| Crystal | Symmetry | Case | Functional | Computed band gap [eV] | observed |
|---|---|---|---|---|---|
| Hg2GeS4 | I-42m, #121 | - | SCAN0 | 2.83 | - |
| ordered SnPbSe0.5Te1.5 | P3m1, #156 | - | MVS | 0.50 | - |
| Nb3W4Mo | P4/mmm | -1% uniaxial strain along [110] | PBEsol | 0.00 | - |
| Ag2CdSnSSe3 | Aem2, #39 | - | HSE12s | 0.31 | - |
| Ag | I4/mmm, #139 | - | LDA | 0.00 | Ag (phase not stated): band gap 0 eV (a metal, no gap) |
| Lu2InGa2N5 | I4mm | - | r²SCAN+rVV10 | 0.84 | - |
| paraelectric LiNbO3 | R-3c, #167 | - | PBEsol+U | 2.54 | LiNbO3 (R3c): optical gap 3.8 eV (optical absorption) |
| Li7Cu | C2/m | - | HSEsol | 0.00 | - |
| W4PtS10 | C2/m, #12 | - | rev-vdW-DF2 | 0.00 | - |
| A15 Nb3In | - | ε_biax = +1% in the (001) plane | LDA | 0.00 | unstrained Nb3In (Pm-3n): band gap 0 eV (a metal, no gap) |
| NbMo3Co3 | P-6m2, #187 | - | AM05 | 0.00 | - |
| BaYPdNiO5 | P4mm, #99 | - | r²SCAN-L | 0.00 | - |